- La2Pd5Cu2 (P4/mmm): r²SCAN bare Drude plasma energy 3.62 eV, minimum principal-axis bare plasma energy ħω_p,min 3.51 eV, energy of the lowest-lying plasmon 9.71 eV, solar absorptance at zero transmittance 47 %, light transmittance τv of a 10 nm layer 25 %, width of the hyperbolic frequency range 0.00 eV